Calculations on the AlAgYCa(1 1 0) surface (space group F4̄3m) (t_film = 10.2 Å) with EV93 (remark: doubtful) yield an average DOS within approximately ±0.2 eV of the Fermi level of 0.672 states/eV per atom. Calculations on the Cd₂Mg₂S₃Se(0 1 0) surface (space group Cm) (t_film = 10.3 Å) with GGA-PBEsol yield an ionization energy of 6.08 eV. Calculations on Al₃InAs₃Sb (space group R3m) with GW (G0W0@PBEsol) yield a computed largest energy gap near the Fermi level of 1.153 eV and a computed HOMO-LUMO energy gap ΔEHL of 1.153 eV. With PBEsol+DMFT, we obtain for Heusler GaCo₂Fe a largest persistent d-electron local moment in the paramagnet of 2.582 μB and a largest instantaneous d-shell magnetic moment of 2.787 μB. Calculations on InAu₃CuSb (space group R3m) with PET-MAD-S 1.6 (machine-learned potential) (remark: doubtful: the cell and its end members may not have kept one structure) yield a mixing energy relative to Cu₄InSb and Au₄InSb in the F4̄3m structure of -21.57 meV per atom. Calculations on AgV₄Te₈ (space group F4̄3m) with GGA-PBEsol yield a heat of formation of -0.27 eV/atom. With GGA-PBEsol, we obtain for Fe₆Cr₂V (space group Immm) (remark: doubtful) an average DOS within approximately ±0.4 eV of the Fermi level of 0.951 states/eV per atom, a spin polarisation of the electronic states near the Fermi level of 8.34 % and a maximum local spin moment of 2.091 μB. Calculations on Mo substituting for V (site 3 of 3) in HfV3In2C2 (space group P3m1) (1 in 12) with optB88-vdW (remark: doubtful: it includes the strain energy of another functional's geometry) yield an energy of substitution of 0.49 eV. With HSE, we obtain for TaVSi (space group P-62m) an average DOS within approximately ±0.4 eV of the Fermi level of 0.176 states/eV per atom, a spin polarisation of the electronic states near the Fermi level of -19.00 % and a maximum local spin moment of 1.546 μB. With GGA-PBEsol, we obtain for H substituting for O (site 2 of 3) in ZrMoO5 (space group C2/c) (1 in 20) (remark: doubtful: the result may have an error that comes from the set-up or the analysis) a maximum local spin moment of 0.381 μB. Calculations on the Tl₂Se₅(0 1 0) surface (space group C2/m) (t_film = 12.3 Å) with r²SCAN yield an ionization energy of 4.74 eV. Calculations on In₄MgSr₅ (space group P4/mmm) with PET-OMat-S (machine-learned potential) (remark: doubtful: it relaxed to a cell whose proportions differ from the given one's by over 8%; without LO-TO splitting) yield a top zone-centre optical mode of 156 cm-1. Calculations on the Al₂Cr(0 0 1) surface (space group I4₁/amd) (t_film = 17.3 Å) with HSE yield a computed band gap Eg of 0.00 eV. Calculations on substitutional Mg on the Na site in double perovskite RuLa₂NaO₆ (site fraction 1/4) with HISS (remark: not the ground state; doubtful) yield a computed largest energy gap near the Fermi level of 2.319 eV. With HSE, we obtain for substitutional Si on the N site (next to 3 In and 1 Sc) in AlIn₃Sc₂N₆ (space group P31m) (site fraction 1/18) (remark: doubtful: it includes the strain energy of another functional's geometry) an energy of substitution of 4.85 eV. With r2SCAN+rVV10, we obtain for a neutral Ar interstitial in Sc3ZnO (space group Pm-3m) (40-atom cell) an average DOS within approximately ±0.4 eV of the Fermi level of 0.499 states/eV per atom.